Calculated properties

We ran r2SCAN+D3(BJ) on a sheet of Pt4S2Se3Te3 (Cm) (1L) and found that its formation energy per atom is -0.3 eV atom⁻¹.